[HSE06 ΔSCF on r2SCAN+rVV10 geometries] clean (110)-oriented GaAs surface, surface As atom (bonded to 3 Ga, and to Hf of the adsorbate; 0.2 Å below the adsorbate-free surface's top heavy atom; one of 2 alike) beside intact adsorbed HfCl4, areal coverage of 0.74 per square nanometer (remark: its lab check passed, but had no case like this): As 3d5/2 binding energy shift relative to the substrate peak = -0.10 eV
[PBEsol ΔSCF on r2SCAN+rVV10 geometries] Ru(0001), with a quarter layer of O in hcp hollows (2×2), As atom (bonded to 3 Ru of the surface) of reacted AsH3 (split into As (on Ru) and 3 × H (on Ru)), coverage 0.99 per nm² (remark: not checked against measurements; other products may be lower): As 3d5/2 CLS relative to As coordinated to 3 H in an isolated AsH3 molecule, with the pre-adsorption surface work function added = -3.11 eV
[RPBE ΔSCF on r2SCAN+rVV10 geometries] clean (110)-oriented NiAl surface, As atom (bonded to 3 H, and to Ni of the surface) of intact adsorbed AsH3, areal coverage of 1.08 per square nanometer (remark: not checked against measurements; at best metastable, as a reacted form is lower): As 3d5/2 CLS relative to As coordinated to 3 H in an isolated AsH3 molecule, with the pre-adsorption surface work function added = -1.70 eV
[PBEsol ΔSCF on r2SCAN+rVV10 geometries] bare RuAl(110), As atom (bonded to 3 H, and to Ru of the surface) of intact adsorbed AsH3, coverage 1.00 per nm² (remark: not checked against measurements; at best metastable, as a reacted form is lower): As 3d5/2 CLS relative to As coordinated to 3 H in an isolated AsH3 molecule, with the pre-adsorption surface work function added = -1.75 eV
[PBEsol ΔSCF on r2SCAN+rVV10 geometries] bare NiSi(010), in the setting Pnma, whose b is the shortest axis, As atom (in AsH; bonded to H, and to Si and 2 Ni of the surface) of reacted AsH3 (split into AsH (on Ni and Si) and 2 × H (on Si)), coverage 0.89 per nm² (remark: not checked against measurements; the thin slab distorts; the surface is metastable, as it has a lower form; other products may be lower): As 3d5/2 CLS relative to As coordinated to 3 H in an isolated AsH3 molecule, with the pre-adsorption surface work function added = -3.15 eV
[PBEsol ΔSCF on r2SCAN+rVV10 geometries] gaseous tris(dimethylamino)arsine (As(NMe2)3), As atom (bonded to 3 N), molecule in isolation (remark: its lab check passed, but lacked some of these elements): shift in As 3d5/2 core ionisation energy relative to arsenic attached to 3 H in AsH3 gas = -0.89 eV